DFT results

Q: What does PBEsol give for a (110)-cut slab of TiMo2 (approximately 11 Å thick, with Nb on the outermost Ti sites) (remark: doubtful)?
A: The DOS within ~0.2 eV of EF is 0.793 states/eV per atom.

Q: What does LDA give for the (110) face of SnTe2 (Pa-3, No. 205) (7.9 Å slab) (remark: doubtful: it includes the strain energy of another functional's geometry)?
A: The specific surface energy is 0.4 J/m^2.

Q: What does PBEsol+SOC give for the (110) face of B1 PuTe (4.3 Å slab)?
A: The workfunction is 3.3 eV.

Q: What does r2SCAN give for Fe2Pd2NiPt5 (P1)?
A: The volume is 14 Å3/atom.

Task: estimate the DSH result for a neutral Cs interstitial in CsYCdBr6 (P312) (27-atom cell).
Answer: theoretical width of the largest electronic gap close to EF 3.732 eV, theoretical energy separation between the highest filled and lowest empty states 2.405 eV, net spin magnetisation per cell 1 μB and maximum site-projected spin moment 0.377 μB

Q: What does HSE06 give for the (100) face of CaPd2GeSi (I4mm, No. 107) (4.2 Å slab)?
A: The theoretical band gap Eg is 0.0 eV.

Task: estimate the PBEsol result for substitutional Sn on the Sb site (next to 4 Ga) in InGa4As2Sb3 (I-4m2, No. 119) (1 in every 15 substituted).
Answer: theoretical energy separation between the highest filled and lowest empty states 0.000 eV

Task: estimate the vdW-DF result for substitutional Sn on the Mg site in MgYZn4 (P6/mmm, No. 191) (1 in every 6 substituted).
Answer: DOS within ~0.4 eV of EF 0.442 states/eV per atom

Task: estimate the HSE06 result for the (11-20) face of CoAl (P3m1, No. 156) (8.0 Å slab) (remark: doubtful: it includes the strain energy of another functional's geometry).
Answer: specific surface energy 1.6 J/m^2

Task: estimate the r2SCAN+SOC result for the (110) face of MgZrZn2 (P4/mmm, No. 123) (4.4 Å slab).
Answer: specific surface energy 1.2 J/m^2

Experiment gives CrN (Fm-3m) a = 4.138 Å (cubic).
Q: What does r2SCAN give for rock-salt CrN (remark: not the ground state)?
A: The lattice parameter a is 4.182 Å.

Task: estimate the MS0 result for the (100) face of UOSe (P4/nmm, No. 129) (3.8 Å slab) (remark: doubtful).
Answer: workfunction 4.4 eV

Task: estimate the HSE06 result for the (001) face of UPb2TeO8 (P2_1/c, No. 14) (7.9 Å slab).
Answer: theoretical Eg (direct) 3.645 eV

Q: What does LDA give for a (001)-cut slab of Sc5Bi4Se (thickness: approx. 15 Å, indexing: ordered cell, substitution: As for outermost Bi)?
A: The DOS within ~0.2 eV of EF is 0.326 states/eV per atom.

Task: estimate the HSE12 result for the (110) face of Mg2Pd4Sn3 (C2/m, No. 12) (7.8 Å slab) (remark: doubtful: it includes the strain energy of another functional's geometry).
Answer: specific surface energy 1.0 J/m^2

Task: estimate the PBEsol result for substitutional Cs on the K site in K3B6O10Cl (R3m, No. 160) (1 in every 9 substituted) (remark: doubtful: the cell isn't fully relaxed).
Answer: theoretical width of the largest electronic gap close to EF 5.340 eV and theoretical energy separation between the highest filled and lowest empty states 5.340 eV

Q: What does HSE06 give for a neutral Au-on-Pd antisite (next to 2 Au and 10 Pd) in Pd7Au2 (P-31m, No. 162) (27-atom cell, Au-rich growth conditions) (remark: doubtful: it includes the strain energy of another functional's geometry)?
A: The E_f is -0.3 eV.

Task: estimate the HSE06+D3(BJ) result for a neutral Se vacancy (site 1 of 3) in Hf2Se3Te (C2/m, No. 12) (calculated in a cell of 24 atoms).
Answer: DOS within ~0.4 eV of EF 0.262 states/eV per atom

Task: estimate the PBEsol result for a neutral In-on-Rh antisite in La3Rh2In3 (P31m, No. 157) (calculated in a cell of 24 atoms).
Answer: DOS within ~0.4 eV of EF 0.700 states/eV per atom

Experimentally, TiO2 (phase not stated) has an ionisation energy of 7.3 eV.
Q: What does r2SCAN give for the (100) face of ramsdellite-type TiO2 (4.7 Å slab)?
A: The VBM depth below vacuum is 8.4 eV.

Q: What does r2SCAN+SOC give for the (10-10) face of Ir7Rh2 (P-31m, No. 162) (8.1 Å slab)?
A: The specific surface energy is 2.9 J/m^2.

Task: estimate the AM05 result for the (101) face of MoSi2-type Ti2Pd (I4/mmm, No. 139) (5.9 Å slab) (remark: doubtful: it includes the strain energy of another functional's geometry).
Answer: specific surface energy 2.4 J/m^2

Task: estimate the r2SCAN result for RbGaP (C2/m, No. 12).
Answer: lattice parameter a 10.64 Å, b-axis lattice constant 3.986 Å and unit-cell parameter c 8.365 Å

Q: What does r2SCAN+rVV10 give for the (110) face of Ni2AgAl3 (P4/mmm, No. 123) (4.1 Å slab) (remark: doubtful)?
A: The DOS within ~0.2 eV of EF is 0.494 states/eV per atom.